When the (11-20) surface plane of W<sub>2</sub>Al (space group P-3m1, no. 164) (thickness t = 11.1 Å) is calculated with r2SCAN+SOC, the surface energy is 2.66 J/m². We ran DFT (PBEsol) on the (11-20) surface plane of CdHg<sub>2</sub>Zn<sub>2</sub>Se<sub>5</sub> (space group R3m, no. 160) (thickness t = 4.2 Å) and found that its surface energy is 0.22 J/m². We ran HSEsol on the (100) surface of Au4Ag3In2 (space group C2/m) (8.8 Å film) (remark: doubtful: it includes the strain energy of another functional's geometry) and found that its surface energy is 1.04 J/m². We ran HSE06 hybrid DFT on the (11-20) surface plane of Cs<sub>2</sub>LiIrBr<sub>6</sub> (space group P-3m1, no. 164) (thickness t = 7.4 Å) and found that its surface energy is 0.13 J/m². We ran SevenNet-0 (machine-learned potential) on the (100) surface plane of YCuOSe (space group P4/nmm, no. 129) (thickness t = 3.8 Å) and found that its surface energy is 0.57 J/m². We ran WC on the (010) surface plane of Rb<sub>2</sub>Pd<sub>3</sub>S<sub>4</sub> (space group Fddd, no. 70) (thickness t = 10.7 Å) (remark: doubtful: it includes the strain energy of another functional's geometry) and found that its surface energy is 0.82 J/m². We ran MACE-MPA-0 (machine-learned potential) on the (11-20) surface of HgGa4As4S (space group R3m) (8.0 Å film) and found that its surface energy is 0.45 J/m². When the (001) surface plane of YScIr (space group Pnma, no. 62) (thickness t = 12.8 Å) is calculated with vdW-DF3-opt2 (remark: doubtful: it includes the strain energy of another functional's geometry), the surface energy is 1.29 J/m². We ran HSE06 hybrid DFT on the (11-20) surface of Sc2GeTe (space group R3m) (7.9 Å film) (remark: doubtful: it includes the strain energy of another functional's geometry) and found that its surface energy is 1.13 J/m². When the (110) surface plane of YLuS<sub>3</sub> (space group Cmcm, no. 63) (thickness t = 14.3 Å) is calculated with DFT (PBEsol), the surface energy is 1.08 J/m². We ran DFT (PBEsol) on the (010) surface of Ba6PtAs2 (space group C2/m) (6.9 Å film) and found that its surface energy is 0.48 J/m². We ran r2SCAN meta-GGA on the (100) surface plane of Cs<sub>2</sub>RbI<sub>3</sub> (space group Immm, no. 71) (thickness t = 10.6 Å) and found that its surface energy is 0.16 J/m².